Computed values

HSE06 predicts that KLi4Ag3F12 (Im-3) has a max abs(m) in Ag atomic spheres of 0.47 μB.

r2SCAN predicts that a neutral Ge-site vacancy in Ag2BaGeS4 (I-42m) (Ge-rich) has a formation energy without structural relaxation of 5.40 eV.

r2SCAN predicts that IrPd6Ta2 (C2/m) has a (V_xx − V_yy)/V_zz at the Ta site of 0.04, a highest NQR transition frequency for Ta of 43.7 MHz, an EFG tensor eigenvalue V_zz for Ir of -17.0 ×10²¹ V/m² and a (V_xx − V_yy)/V_zz at the Ir site of 0.37.

r2SCAN predicts that Co2Ni2Pt7 (P-1) has an EFG tensor eigenvalue V_zz for Co of -3.06 ×10²¹ V/m².

r2SCAN gives AuBa2Pd3Sn4 (P-4m2) an EFG tensor eigenvalue V_zz for Au of 5.92 ×10²¹ V/m² and a (V_xx − V_yy)/V_zz at the Au site of 0.00.

r2SCAN gives Nb3WIr4 (Pmmm) an EFG tensor eigenvalue V_zz for W of -3.32 ×10²¹ V/m² and a (V_xx − V_yy)/V_zz at the W site of 0.91.

r2SCAN predicts that iron(III) oxyfluoride (P2_1/c) has a slowest spin-wave velocity v_sw of 23 km s⁻¹.

r2SCAN+rVV10 gives I7Na3Np (Cm) an E above hull of 75 meV/atom.

r2SCAN predicts that ZrAu2Zn8 (Immm) has an EFG tensor eigenvalue V_zz for Au of -12.3 ×10²¹ V/m² and a (V_xx − V_yy)/V_zz at the Au site of 0.26.

r2SCAN gives the 197Au Mössbauer effect in AgAuTi2 (P4mm) a quadrupole splitting (QS) at the Au site of -2.22 mm/s, an EFG tensor eigenvalue V_zz for Au of -20.9 ×10²¹ V/m² and a (V_xx − V_yy)/V_zz at the Au site of 0.00.

r2SCAN + spin-orbit coupling predicts that Al5CoRh4 (P4/mmm) has a cobalt orbital moment m_orb for S ∥ a of 0.024 μB.

r2SCAN+rVV10 shifted to the HSE06 gap predicts that C18H10Cl2N2O2 (P-1) has an optical absorption coefficient for vertical transitions at a wavelength of 589 nm of 11 per μm.